Computed values

formula  symmetry  system  functional  remark  electron work function [eV]
alpha-NaFeO2  R-3m  (11-20) surface, 6.1 Å film  PBE  not the ground state; doubtful  2.3
ordered Sc0.5In0.5N  -  (110) film, ~9 Å slab cut parallel to {100} of the cubic parent structure, with Y occupying the outermost Sc sites  PBEsol  -  3.4